{"formula": "Ag3Zn3SnGe", "sg": "Pm", "case": "on the lattice of Pd3Zn3SnGe", "xc": "GGA-PBE", "N(E) within ~0.2 eV of EF [states/eV per atom]": 0.299}
{"formula": "As1 Cd1 Pd5", "sg": "P4/mmm, #123", "case": "-2.25% uniaxial strain along [001]", "xc": "r²SCAN", "N(E) within ~0.2 eV of EF [states/eV per atom]": 0.330, "strain energy per atom [meV atom⁻¹]": 3.104, "uniaxial stress (tension positive) [GPa]": -2.800}
{"formula": "C1 Hf2 N1", "sg": "Pmmn, #59", "xc": "r²SCAN", "N(E) within ~0.2 eV of EF [states/eV per atom]": 0.192}
{"formula": "Ge3 Sn1", "sg": "P3m1, #156", "case": "+1.5% biaxial strain in the (11-20) plane", "xc": "LDA", "N(E) within ~0.2 eV of EF [states/eV per atom]": 0.100, "strain energy per atom [meV atom⁻¹]": 4.365, "mean in-plane normal stress in the tension-positive convention [GPa]": 1.947}
{"formula": "TaInSe2", "sg": "P-6m2", "case": "+1.5% shear strain between [0001] and [1-100]", "xc": "GGA-PBEsol", "N(E) within ~0.2 eV of EF [states/eV per atom]": 0.367, "Fermi-surface average of vF [10⁵ m/s]": 4.901, "strain energy per atom [meV atom⁻¹]": 0.128, "τ [GPa]": 0.113}
{"formula": "Mo1 Nb1 O5", "sg": "Amm2, #38", "xc": "vdW-DF-C09", "N(E) within ~0.2 eV of EF [states/eV per atom]": 0.342, "spin polarization around the Fermi energy [%]": -1.39, "maximum local spin moment [μ_B]": 0.250}
{"formula": "Al1 In1 Te3", "sg": "P6_3/mmc, #194", "xc": "LDA", "remark": "doubtful", "N(E) within ~0.2 eV of EF [states/eV per atom]": 0.176}
{"formula": "Ag3 Pt3 Si2", "sg": "Pmmm, #47", "case": "on the lattice of Pd3Pt3Si2", "xc": "GGA-PBEsol", "N(E) within ~0.2 eV of EF [states/eV per atom]": 0.439}
{"formula": "Al2 Cu3 Ni3", "sg": "P-4m2, #115", "case": "-0.5% biaxial strain in the (110) plane", "xc": "GGA-PBE", "N(E) within ~0.2 eV of EF [states/eV per atom]": 0.332}
{"formula": "Ge5 Si4 Sn1", "sg": "R3m, #160", "case": "-1% biaxial strain in the (10-10) plane", "xc": "GGA-PBEsol", "N(E) within ~0.2 eV of EF [states/eV per atom]": 0.069, "strain energy per atom [meV atom⁻¹]": 2.340, "mean in-plane normal stress in the tension-positive convention [GPa]": -1.566}
{"formula": "Re2 Sc1 Ta1 V2", "sg": "Imm2, #44", "case": "+1.12% shear strain between [001] and [010]", "xc": "r²SCAN", "N(E) within ~0.2 eV of EF [states/eV per atom]": 0.405}
{"formula": "Na3 S2 Se1", "sg": "P4/mmm, #123", "xc": "r²SCAN", "N(E) within ~0.2 eV of EF [states/eV per atom]": 0.295}
{"formula": "Ca1 O3", "sg": "Pmm2, #25", "xc": "GGA-PBEsol", "N(E) within ~0.2 eV of EF [states/eV per atom]": 0.272, "Fermi-surface average of vF [10⁵ m/s]": 5.667}
{"formula": "Ni1 Si1 V1", "sg": "F-43m, #216", "case": "on the lattice of TaNiSi", "xc": "WC", "N(E) within ~0.2 eV of EF [states/eV per atom]": 1.409, "Fermi-surface average of vF [10⁵ m/s]": 1.163, "spin polarization around the Fermi energy [%]": 88.34, "maximum local spin moment [μ_B]": 0.850}
{"formula": "HfWN2", "sg": "P-6m2", "case": "+2% biaxial strain in the (10-10) plane", "xc": "GGA-PBE", "N(E) within ~0.2 eV of EF [states/eV per atom]": 0.141}
{"formula": "C2 Ge1 Si2 Sn1", "sg": "Imm2, #44", "case": "+1% uniaxial strain along [010], other dimensions held", "xc": "r²SCAN", "N(E) within ~0.2 eV of EF [states/eV per atom]": 0.245}
{"formula": "WC-type molybdenum monocarbide", "xc": "LDA (VWN)", "N(E) within ~0.2 eV of EF [states/eV per atom]": 0.209, "Fermi-surface average of vF [10⁵ m/s]": 5.720}
{"formula": "dhcp Al", "sg": "P63/mmc", "case": "+1% biaxial strain in the (0001) plane", "xc": "PW91", "N(E) within ~0.2 eV of EF [states/eV per atom]": 0.415, "Fermi-surface average of vF [10⁵ m/s]": 12.91}
{"formula": "Zr2AlC MAX phase", "sg": "P6_3/mmc, #194", "case": "-1% biaxial strain in the (0001) plane", "xc": "r²SCAN", "N(E) within ~0.2 eV of EF [states/eV per atom]": 0.310, "strain energy per atom [meV atom⁻¹]": 3.334, "mean in-plane normal stress in the tension-positive convention [GPa]": -3.127}
{"formula": "Mo1 V1 Zn6", "sg": "P4/mmm, #123", "case": "+2.4% biaxial strain in the (100) plane", "xc": "vdW-DF", "N(E) within ~0.2 eV of EF [states/eV per atom]": 0.375, "strain energy per atom [meV atom⁻¹]": 10.13, "mean in-plane normal stress in the tension-positive convention [GPa]": 4.303}
{"formula": "HfTi3Si4", "sg": "Pm", "xc": "LAK", "N(E) within ~0.2 eV of EF [states/eV per atom]": 0.242}
{"formula": "Mo1 Ru6 W1", "sg": "P-6m2, #187", "case": "-2.25% uniaxial strain along [1-100]", "xc": "GGA-PBE", "N(E) within ~0.2 eV of EF [states/eV per atom]": 1.030, "strain energy per atom [meV atom⁻¹]": 10.41, "uniaxial stress (tension positive) [GPa]": -10.15}
{"formula": "L11 NiCu", "sg": "R-3m, #166", "case": "-3.6% biaxial strain in the (0001) plane", "xc": "GGA-PBE", "N(E) within ~0.2 eV of EF [states/eV per atom]": 0.753, "Fermi-surface average of vF [10⁵ m/s]": 3.979}
{"formula": "Cu3 Ni3 Si2", "sg": "Pmm2, #25", "xc": "r²SCAN+rVV10", "N(E) within ~0.2 eV of EF [states/eV per atom]": 0.475}